With PBEsol, we obtain for Sn6SSe2Te3 [C2/m] a V/N of 28.1 Å^3/atom.

With PBE, we obtain for MnCo7 [Cmm2] a maximum first-shell bond length around manganese of 2.542 Å.

Calculations on PbPt2O3 [Cmmm] with PET-OMat-S (machine-learned potential) yield a V/N of 15.8 Å^3/atom.

Calculations on monoclinic ordered Sc0.75In0.25N [C2/m] (+2% biaxial strain in the (001) plane, other dimensions held) with PBEsol yield a strain energy of 13.21 meV atom⁻¹ and an average in-plane stress (tensile positive) of 8.854 GPa.

Calculations on trigonal CoCrSeTe [P3m1] with PBEsol yield a density of states within about 0.2 eV of the Fermi energy of 0.590 states/eV per atom, a mean carrier speed at the Fermi energy of 2.541 10⁵ m/s, a spin polarization ratio near the Fermi energy of 3.72 % and a maximum local spin moment of 3.072 μB.

With PBE, we obtain for tetragonal Cs2I6PbSn [P4/mmm] a V/N of 51.4 Å^3/atom.

In experiments on Ba0.5Sr0.5TiO3 (alloy, Pm-3m), the optical gap is 3.96 eV (film). Calculations on BaSrTi2O6 [Amm2] (+4.5% biaxial strain in the (001) plane) with PBE yield a calculated electronic band gap of 2.13 eV.

Calculations on orthorhombic GeO6Si2 [C222] (+2% uniaxial strain along [100]) with optB88-vdW yield a V/N of 14.8 Å^3/atom.

Calculations on Cd2ZnS3 [Imm2] (at 6 GPa) with HSE06@PBE yield a calculated Eg^dir of 2.416 eV.

When AlAs (F-43m) is measured, the shear modulus is 42.4 GPa, the Young's modulus is 116 GPa and the Poisson's ratio is 0.27. With PET-MAD-S 1.6 (machine-learned potential), we obtain for rock salt AlAs a polycrystalline shear modulus in the Voigt-Reuss-Hill approximation of 50.53 GPa, an aggregate Young's modulus Y (VRH) of 127.0 GPa, an elastic modulus C11 of 173.0 GPa, an elastic modulus C12 of 43.81 GPa, an elastic modulus C44 of 42.84 GPa and a Poisson's ratio (Voigt–Reuss–Hill average) of 0.256.

In experiments on unstrained PbTe (rocksalt, Fm-3m), the smallest direct gap is 0.32 eV (300 K). Calculations on altaite (PbTe) (-2% uniaxial strain along [001]) with GW (G0W0@PBE) yield a calculated Eg^dir of 1.108 eV.

With MACE-MPA-0+D3(BJ) (machine-learned potential), we obtain for HgZnSe2 [R3m] a polycrystalline shear modulus in the Voigt-Reuss-Hill approximation of 15.30 GPa, an aggregate Young's modulus Y (VRH) of 41.87 GPa, an elastic modulus C11 of 76.91 GPa, an elastic modulus C12 of 39.01 GPa, an elastic modulus C13 of 38.08 GPa and an elastic modulus C33 of 96.49 GPa.

With CHGNet 0.3.0 (machine-learned potential), we obtain for La2NiAlO6 [P4/mmm] a bulk modulus B0 of 152 GPa.

With TPSS, we obtain for cubic Fe3NPd [Pm-3m] a density of states within about 0.2 eV of the Fermi energy of 0.757 states/eV per atom, a spin polarization ratio near the Fermi energy of -64.01 % and a maximum local spin moment of 2.573 μB.

Calculations on monoclinic ordered Sn0.5Ge0.5Se2 [P2/m] (-1.5% biaxial strain in the (100) plane) with LDA yield a V/N of 22.9 Å^3/atom.

With HSE06@PBE, we obtain for RbNaGeF6 [P3m1] a calculated electronic band gap of 7.97 eV.

Calculations on tetragonal Ga2InP3 [I-4m2] with HSE06@PBE yield a calculated Eg^dir of 2.023 eV.

Calculations on tetragonal ordered Cd0.5Hg0.5Se [P-4m2] (on the lattice of CdHgS2) with Stillinger-Weber (force field) yield a bulk modulus B0 of 72 GPa.

With PBEsol, we obtain for 2H-CuO2Sc (-2.4% biaxial strain in the (10-10) plane) a wavenumber of the lowest-lying optical phonon at the Brillouin zone centre (negative if imaginary) of 27.57 cm⁻¹.

With PBE, we obtain for ferroelectric LiNbO3 (remark: doubtful) an average electron effective mass of 1.37 m_0.

Calculations on tetragonal HgIn2S4 [I-4] with PET-OMat-S (machine-learned potential) yield a bulk modulus B0 of 27 GPa.

Calculations on trigonal AsClHg2 [P3m1] with MACE-MPA-0 (machine-learned potential) yield a V/N of 31.7 Å^3/atom.

With MEAM (force field), we obtain for rhombohedral Ni6Pd [R-3] a wavenumber of the lowest-lying optical phonon at the Brillouin zone centre (negative if imaginary) of 171.2 cm⁻¹.

With SevenNet-l3i5 (machine-learned potential), we obtain for Al4PAs3 [Pmm2] (-1.6% biaxial strain in the (001) plane) a V/N of 22.4 Å^3/atom.

Experimentally, BrNa (Fm-3m) has a band gap of 7.5 eV (NaCl structure). With RPBE, we obtain for rock salt BrNa [Fm-3m] a calculated electronic band gap of 4.21 eV.

Calculations on SnSi4CGe4 [Cm] with PBEsol yield a density of states within about 0.2 eV of the Fermi energy of 0.079 states/eV per atom.

With PET-OMat-S (machine-learned potential), we obtain for orthorhombic Cd3HgSTe3 [Pmm2] a wavenumber of the lowest-lying optical phonon at the Brillouin zone centre (negative if imaginary) of 20.51 cm⁻¹.

Calculations on wurtzite MgSe (+5.4% shear strain between [0001] and [11-20]) with LDA yield an average electron effective mass of 0.17 m_0.

With r2SCAN, we obtain for cubic BiLa4Sb3 [Pm-3m] (-0.75% uniaxial strain along [001]) a density ρ of 6.606 g/cm3, a nearest-neighbor distance averaged over all atoms of 3.268 Å, a min. Bi–1NN distance of 3.268 Å, a maximum first-shell bond length around bismuth of 3.296 Å and a mean transverse strain ε_trans of 0.088 %.

With PBEsol, we obtain for hexagonal Nd2NiSi3 [P-6m2] a V/N of 18.9 Å^3/atom.

Calculations on Ta3VO10 [Pm] with PBE yield a harmonic mean of the directional hole effective masses of 1.830 m_0.

Calculations on orthorhombic C2HfN6Nb7 [Pmm2] (at 10 GPa) with revTPSS yield a density of states within about 0.4 eV of the Fermi energy of 0.422 states/eV per atom.